Relaxed structures from a DFT study of Ni on In's site at the P core of the 90° Shockley partial in InP (F-43m)

They can include metastable forms and reference structures, such as a clean host or a free molecule. Learned potentials proposed many of the starting structures, and made any amorphous part.

The defect in the dipole's cell (In287NiP288, net moment 3 μB), relaxed in r2SCAN:
576
Lattice="20.4103 -20.5032 0.021 22.9027 20.5032 -0.0398 0 0 16.707" pbc="T T T"
P 16.277 -14.104 0.015
In 18.693 -13.248 0.012
P 11.422 -10.696 0.027
P 18.674 -10.683 0.007
In 21.086 -9.827 0.004
P 21.137 -7.265 0.003
P 28.305 -7.262 0
In 8.951 -6.385 0.014
In 16.333 -6.404 0.001
In 23.546 -6.399 0
In 30.706 -6.423 0.021
P 30.79 -3.86 0.004
P 37.669 -3.883 0.03
P 8.853 -3.825 0.009
In 3.952 -2.986 0.006
In 18.927 -2.988 0
P 19.34 -0.45 0.005
In 1.076 0.424 0.02
In 8.181 0.408 0.004
P 36.874 2.926 0.002
P 22.065 2.99 -0.011
In 39.284 3.834 -0.013
In 17.381 3.908 -0.008
In 24.487 3.864 -0.016
P 17.441 6.45 0.002
P 24.597 6.42 -0.008
P 31.887 6.351 0.038
In 34.322 7.213 0.011
In 19.833 7.291 -0.008
In 27.021 7.261 -0.003
P 12.651 9.802 -0.016
P 19.838 9.841 0.001
P 27.052 9.823 -0.007
In 15.045 10.644 0.03
In 22.233 10.704 -0.008
In 29.473 10.673 0.007
P 29.439 13.238 -0.016
P 22.174 13.261 -0.007
In 17.38 14.072 0.01
In 24.579 14.105 -0.019
P 24.445 16.662 -0.03
In 19.627 17.507 -0.017
P 3.514 -0.447 0.064
In 31.88 3.77 0.113
P 15.004 13.188 0.085
In 14.55 0.597 0.195
In 33.196 -3.068 0.281
P 33.95 -0.611 0.892
In 12.036 0.628 1.41
P 12.742 -3.714 1.94
P 35.956 -0.492 1.925
In 12.67 -6.304 2.037
P 30.039 -0.499 1.996
In 25.387 0.445 1.987
P 11.433 3.062 1.994
In 6.763 3.889 2.019
In 13.796 3.963 2.036
In 9.068 7.292 2.026
P 17.619 -17.516 2.106
In 20.02 -16.659 2.104
P 19.908 -14.103 2.097
P 27.091 -14.068 2.073
In 15.023 -13.294 2.111
In 22.309 -13.245 2.093
P 15.035 -10.706 2.098
P 22.284 -10.688 2.089
P 29.453 -10.672 2.077
In 31.864 -9.883 2.085
In 10.22 -9.785 2.115
In 17.459 -9.839 2.099
In 24.682 -9.822 2.089
P 17.516 -7.268 2.101
P 24.72 -7.268 2.086
P 31.854 -7.348 2.091
P 10.233 -7.193 2.1
In 19.942 -6.411 2.094
In 27.12 -6.42 2.083
P 27.226 -3.863 2.071
P 5.216 -3.826 2.104
P 20.098 -3.849 2.097
In 7.641 -2.951 2.132
In 22.524 -2.97 2.079
In 29.625 -3.037 2.085
In 36.516 -3.013 2.142
In 15.275 -2.943 2.063
P 15.858 -0.445 2.143
P 22.941 -0.428 2.057
In 4.761 0.43 2.118
In 18.246 0.428 2.122
In 40.781 0.431 2.115
P 4.402 2.977 2.074
P 18.497 2.983 2.085
P 25.707 2.992 2.059
In 28.167 3.819 2.067
In 20.894 3.856 2.083
P 35.517 6.258 2.084
P 21 6.413 2.084
P 28.243 6.388 2.079
P 13.844 6.491 2.078
In 30.682 7.227 2.131
In 16.251 7.279 2.091
In 23.403 7.281 2.082
P 16.246 9.821 2.114
P 23.432 9.84 2.081
P 30.706 9.812 2.095
In 18.636 10.679 2.09
In 25.845 10.694 2.08
P 18.582 13.228 2.092
P 25.807 13.256 2.072
In 20.962 14.112 2.086
In 28.223 14.114 2.074
P 20.822 16.666 2.082
In 23.211 17.518 2.059
P 22.81 20.06 2.069
In 34.234 -6.509 2.22
P 7.231 -0.402 2.217
P 33.039 2.874 2.245
In 35.591 3.631 2.152
P 34.187 -3.976 2.401
In 32.355 0.407 2.618
P 12.174 -0.394 3.853
Ni 37.14 0.355 3.944
In 28.834 0.428 4.034
In 11.608 -2.902 4.094
P 26.445 -0.439 4.127
P 39.402 -0.381 4.109
P 14.905 2.983 4.12
P 7.916 3.124 4.149
In 39.208 3.749 4.141
In 10.307 3.965 4.091
P 10.263 6.496 4.121
P 24.438 16.649 4.145
P 21.236 -17.522 4.185
In 23.626 -16.656 4.182
P 16.257 -14.165 4.184
P 23.508 -14.105 4.18
In 18.67 -13.283 4.182
In 25.899 -13.248 4.171
P 11.423 -10.7 4.195
P 18.668 -10.713 4.18
P 25.857 -10.698 4.174
In 28.252 -9.865 4.168
In 13.833 -9.784 4.173
In 21.079 -9.845 4.177
P 21.137 -7.283 4.175
P 28.251 -7.326 4.172
P 13.861 -7.193 4.153
In 30.664 -6.585 4.184
In 16.312 -6.377 4.185
In 23.541 -6.407 4.171
In 9.027 -6.276 4.192
P 30.642 -4.066 4.159
P 23.686 -3.85 4.165
P 37.705 -3.892 4.2
P 16.43 -3.81 4.192
P 9.053 -3.664 4.192
In 3.937 -3 4.185
In 18.899 -2.971 4.179
In 26.093 -2.986 4.158
In 40.023 -2.894 4.17
P 3.55 -0.453 4.174
P 19.348 -0.437 4.236
In 1.131 0.429 4.158
In 14.637 0.422 4.198
In 21.784 0.437 4.174
P 36.862 2.672 4.154
P 29.359 2.946 4.178
P 22.082 2.988 4.164
In 17.308 3.836 4.164
In 24.503 3.856 4.151
P 31.883 6.34 4.239
P 17.403 6.394 4.18
P 24.613 6.419 4.163
In 34.322 7.209 4.161
In 12.662 7.307 4.167
In 19.801 7.257 4.171
In 27.035 7.275 4.163
P 12.644 9.841 4.173
P 19.824 9.813 4.175
P 27.076 9.845 4.164
In 15.054 10.633 4.21
In 22.22 10.684 4.17
In 29.501 10.717 4.174
P 22.171 13.24 4.164
P 29.502 13.302 4.159
In 17.394 14.069 4.185
In 24.573 14.094 4.158
In 8.262 0.615 4.327
In 31.865 3.755 4.33
P 15.029 13.168 4.261
In 32.931 -3.115 4.468
P 32.265 -0.632 5.096
In 10.966 0.625 5.821
P 30.191 -0.628 5.937
P 36.26 -0.377 5.929
In 40.797 0.415 6.122
In 29.593 -3.119 6.233
In 36.522 -2.928 6.234
In 25.356 0.46 6.242
P 11.425 3.089 6.196
In 20.887 3.844 6.247
In 35.687 3.772 6.201
In 13.845 3.879 6.235
In 28.132 3.851 6.238
P 13.834 6.429 6.242
P 35.567 6.352 6.238
In 9.072 7.294 6.224
In 23.402 7.27 6.249
P 25.803 13.244 6.245
In 20.967 14.112 6.245
In 28.218 14.097 6.243
P 20.828 16.667 6.219
In 23.216 17.525 6.23
P 22.849 20.072 6.196
P 17.605 -17.528 6.262
In 20.01 -16.669 6.267
P 19.901 -14.11 6.272
P 27.092 -14.059 6.272
In 22.304 -13.253 6.269
In 15.068 -13.247 6.261
P 15.052 -10.674 6.256
P 22.277 -10.694 6.268
P 29.458 -10.666 6.26
In 31.863 -9.854 6.287
In 10.222 -9.79 6.281
In 17.476 -9.829 6.264
In 24.674 -9.828 6.259
P 17.529 -7.265 6.258
P 24.709 -7.275 6.262
P 31.861 -7.315 6.295
P 10.232 -7.197 6.281
In 19.953 -6.411 6.262
In 27.111 -6.444 6.263
In 12.67 -6.316 6.263
P 20.105 -3.853 6.255
P 27.197 -3.892 6.258
P 5.208 -3.846 6.266
P 12.737 -3.722 6.263
In 7.629 -2.968 6.265
In 22.529 -2.978 6.256
In 15.247 -2.919 6.299
P 7.068 -0.447 6.316
P 22.946 -0.438 6.259
In 4.66 0.437 6.271
In 18.098 0.434 6.301
P 4.398 2.988 6.253
P 18.476 2.978 6.255
P 25.688 3.004 6.25
In 6.763 3.899 6.274
P 20.996 6.405 6.257
P 28.233 6.411 6.26
In 16.234 7.26 6.271
In 30.67 7.252 6.301
P 16.241 9.806 6.296
P 23.431 9.831 6.255
P 30.701 9.829 6.27
In 18.635 10.663 6.264
In 25.844 10.682 6.252
P 18.591 13.211 6.262
In 34.253 -6.484 6.36
P 15.622 -0.373 6.402
P 33.237 2.924 6.411
P 34.222 -3.939 6.465
In 33.953 0.45 6.713
P 10.537 -0.469 8.093
In 37.371 0.392 8.091
In 29.139 0.435 8.177
In 25.893 -13.198 8.347
P 25.876 -10.65 8.348
In 28.279 -9.81 8.345
P 13.893 -7.24 8.328
In 16.334 -6.404 8.349
P 37.681 -3.898 8.319
P 16.482 -3.846 8.344
P 23.696 -3.837 8.347
In 18.929 -2.988 8.349
In 26.105 -2.957 8.338
In 11.281 -2.95 8.268
P 19.348 -0.45 8.337
P 39.763 -0.452 8.284
P 26.644 -0.43 8.255
In 1.123 0.426 8.342
In 21.758 0.443 8.324
P 36.882 2.926 8.331
P 7.935 2.998 8.341
P 22.067 2.992 8.34
P 29.398 2.975 8.303
P 15.005 3.108 8.344
In 39.291 3.837 8.319
In 10.288 3.927 8.314
In 24.487 3.866 8.336
P 24.597 6.422 8.345
P 10.256 6.464 8.309
In 34.32 7.214 8.329
In 12.661 7.268 8.333
In 19.834 7.292 8.348
In 27.021 7.262 8.35
P 12.651 9.806 8.339
P 27.051 9.825 8.347
In 22.236 10.703 8.343
P 29.439 13.239 8.341
P 22.18 13.26 8.336
In 17.389 14.061 8.337
In 24.585 14.107 8.335
P 24.457 16.664 8.317
In 19.636 17.5 8.322
P 21.225 -17.523 8.356
In 23.615 -16.658 8.362
P 16.28 -14.101 8.36
P 23.513 -14.099 8.355
In 18.696 -13.246 8.361
P 11.422 -10.696 8.371
P 18.675 -10.682 8.359
In 13.843 -9.817 8.35
In 21.088 -9.826 8.357
P 21.138 -7.264 8.356
P 28.309 -7.258 8.351
In 8.952 -6.391 8.374
In 23.547 -6.398 8.352
In 30.71 -6.42 8.371
P 30.796 -3.856 8.354
P 8.856 -3.83 8.378
In 3.964 -2.984 8.364
P 3.57 -0.437 8.395
In 8.169 0.436 8.433
In 31.888 3.76 8.442
In 17.382 3.909 8.351
P 31.889 6.344 8.385
P 17.441 6.451 8.358
P 19.84 9.842 8.356
In 15.045 10.648 8.382
In 29.473 10.673 8.36
P 15.007 13.194 8.434
In 33.202 -3.062 8.619
In 14.545 0.596 8.552
P 33.968 -0.594 9.194
In 12.062 0.601 9.833
P 36.033 -0.617 10.057
P 12.758 -3.732 10.291
P 30.057 -0.497 10.347
In 25.388 0.447 10.338
P 17.628 -17.507 10.445
In 20.035 -16.652 10.448
P 19.915 -14.097 10.447
P 27.082 -14.051 10.423
In 15.033 -13.278 10.45
In 22.318 -13.242 10.444
P 15.038 -10.694 10.448
P 22.287 -10.685 10.442
P 29.45 -10.667 10.431
In 31.862 -9.886 10.441
In 17.463 -9.83 10.449
In 24.685 -9.819 10.441
P 31.849 -7.351 10.443
P 24.723 -7.264 10.438
In 19.944 -6.406 10.446
In 27.123 -6.416 10.435
In 12.674 -6.317 10.387
P 27.232 -3.859 10.424
P 20.098 -3.843 10.449
In 36.525 -3.126 10.439
In 22.525 -2.967 10.431
In 29.632 -3.036 10.437
In 15.284 -2.933 10.414
P 22.941 -0.425 10.407
In 40.854 0.449 10.391
P 4.388 2.977 10.428
P 11.429 3.042 10.379
P 18.507 2.985 10.437
P 25.709 2.994 10.411
In 35.559 3.705 10.417
In 28.169 3.821 10.417
In 6.742 3.91 10.402
In 20.901 3.861 10.436
In 13.791 3.953 10.407
P 35.513 6.306 10.42
P 21.003 6.418 10.439
P 28.245 6.389 10.431
P 13.843 6.483 10.437
In 9.061 7.298 10.392
In 16.249 7.277 10.446
In 23.405 7.285 10.436
P 23.433 9.844 10.435
P 30.708 9.81 10.447
In 18.634 10.682 10.443
In 25.846 10.696 10.435
P 18.578 13.233 10.439
P 25.808 13.258 10.428
In 20.968 14.094 10.43
In 28.224 14.117 10.433
P 20.836 16.646 10.414
In 23.221 17.513 10.406
P 22.858 20.061 10.393
In 10.221 -9.787 10.465
P 17.517 -7.26 10.453
P 10.234 -7.195 10.458
P 5.22 -3.823 10.464
In 7.641 -2.931 10.502
P 15.902 -0.443 10.47
In 4.769 0.432 10.491
In 18.276 0.429 10.459
In 30.684 7.225 10.478
P 16.245 9.82 10.465
In 34.228 -6.518 10.569
P 7.221 -0.39 10.619
P 33.042 2.881 10.593
P 34.171 -3.982 10.747
In 32.376 0.405 10.96
P 12.324 -0.429 12.209
In 37.091 0.419 12.346
In 11.639 -2.896 12.445
P 39.577 -0.434 12.416
In 28.838 0.428 12.381
P 21.225 -17.52 12.54
In 23.619 -16.659 12.542
P 16.277 -14.109 12.536
P 23.505 -14.105 12.535
In 18.696 -13.253 12.535
In 25.896 -13.244 12.53
P 11.424 -10.693 12.549
P 18.678 -10.69 12.533
P 25.854 -10.694 12.529
In 28.249 -9.861 12.523
In 13.837 -9.781 12.529
In 21.09 -9.833 12.531
P 21.141 -7.272 12.529
P 28.25 -7.322 12.526
P 13.863 -7.192 12.509
In 30.663 -6.585 12.537
In 16.312 -6.371 12.538
In 23.546 -6.402 12.525
In 9.031 -6.257 12.549
P 30.647 -4.064 12.512
P 16.431 -3.805 12.546
P 23.688 -3.845 12.519
In 3.93 -2.997 12.542
In 18.9 -2.966 12.532
In 26.096 -2.983 12.511
P 3.526 -0.453 12.529
P 26.446 -0.436 12.478
In 1.12 0.432 12.514
In 21.789 0.439 12.527
P 29.359 2.947 12.53
P 14.926 2.975 12.475
P 22.087 2.991 12.516
P 36.851 2.964 12.5
P 7.875 3.107 12.499
In 17.315 3.839 12.516
In 39.289 3.831 12.488
In 10.263 3.948 12.474
In 24.507 3.859 12.504
P 17.408 6.397 12.533
P 24.616 6.422 12.516
P 10.258 6.487 12.475
In 34.316 7.22 12.517
In 12.655 7.299 12.524
In 19.802 7.264 12.526
In 27.039 7.277 12.517
P 12.642 9.836 12.527
P 19.821 9.821 12.531
P 27.08 9.847 12.518
In 22.22 10.683 12.525
In 29.505 10.721 12.527
P 22.167 13.239 12.521
P 29.508 13.305 12.514
In 17.393 14.061 12.54
In 24.569 14.093 12.514
P 24.43 16.648 12.502
In 19.636 17.53 12.492
P 37.698 -3.89 12.555
P 9.064 -3.644 12.556
P 19.356 -0.433 12.588
In 14.718 0.403 12.55
P 31.882 6.342 12.592
In 15.051 10.629 12.562
P 15.025 13.165 12.612
In 8.35 0.589 12.738
In 31.86 3.76 12.679
In 32.935 -3.116 12.831
P 32.264 -0.628 13.457
In 10.84 0.591 13.991
P 30.185 -0.63 14.289
P 36.145 -0.486 14.518
In 40.796 0.433 14.528
P 11.436 3.036 14.528
P 17.598 -17.516 14.625
In 20.013 -16.665 14.629
P 19.902 -14.106 14.628
P 27.082 -14.063 14.63
In 22.307 -13.252 14.625
In 15.073 -13.235 14.629
P 15.053 -10.663 14.615
P 22.278 -10.693 14.623
P 29.45 -10.672 14.613
In 31.854 -9.866 14.64
In 10.223 -9.79 14.64
In 17.478 -9.821 14.62
In 24.676 -9.829 14.617
P 17.529 -7.258 14.613
P 24.709 -7.275 14.617
P 31.846 -7.33 14.65
P 10.234 -7.197 14.634
In 19.953 -6.406 14.617
In 27.111 -6.444 14.618
In 12.671 -6.313 14.62
P 5.196 -3.853 14.619
P 27.196 -3.892 14.611
P 20.104 -3.848 14.611
P 12.74 -3.724 14.625
In 29.593 -3.122 14.588
In 22.529 -2.975 14.609
In 36.508 -3.03 14.634
In 7.605 -2.933 14.617
P 22.942 -0.435 14.618
In 4.607 0.423 14.65
In 25.354 0.461 14.595
P 4.378 2.981 14.614
P 18.484 2.98 14.608
P 25.688 3.005 14.604
In 20.892 3.846 14.6
In 35.645 3.827 14.64
In 6.746 3.892 14.609
In 13.824 3.865 14.574
In 28.133 3.851 14.594
P 13.837 6.42 14.592
P 20.998 6.407 14.609
P 28.234 6.412 14.613
P 35.56 6.391 14.609
In 9.062 7.289 14.572
In 16.232 7.258 14.622
In 23.404 7.271 14.604
P 16.24 9.805 14.648
P 23.43 9.831 14.611
P 30.703 9.83 14.623
In 18.629 10.671 14.622
In 25.843 10.68 14.606
P 18.579 13.223 14.63
P 25.798 13.24 14.6
In 20.964 14.102 14.607
In 28.212 14.095 14.595
P 20.823 16.658 14.591
In 23.21 17.523 14.588
P 22.836 20.072 14.557
In 34.238 -6.516 14.717
In 15.246 -2.919 14.656
P 6.975 -0.444 14.659
In 18.119 0.435 14.663
In 30.671 7.254 14.659
P 34.192 -3.977 14.83
P 15.655 -0.38 14.774
P 33.22 2.933 14.777
In 33.848 0.455 15.174
P 10.562 -0.447 16.361
In 29.131 0.435 16.534
In 11.269 -2.914 16.613
P 26.638 -0.431 16.607
In 37.326 0.379 16.626
In 10.29 3.914 16.613
P 21.216 -17.523 16.721
In 23.609 -16.66 16.718
P 23.51 -14.101 16.715
In 25.892 -13.205 16.705
P 25.874 -10.656 16.707
In 13.842 -9.814 16.713
In 28.277 -9.814 16.7
P 13.891 -7.236 16.688
P 16.48 -3.846 16.703
P 23.694 -3.838 16.7
In 26.103 -2.958 16.692
P 39.733 -0.447 16.665
In 21.753 0.442 16.688
P 7.939 2.98 16.668
P 29.395 2.975 16.659
P 15.004 3.107 16.686
P 10.256 6.455 16.651
In 12.659 7.264 16.675
